- A15 V3Ge (Pm-3n): MACE-MPA-0 (machine-learned potential) formation energy -0.33 eV per atom; vs experiment: formation enthalpy -141.2 kJ/mol (cubic, 298 K)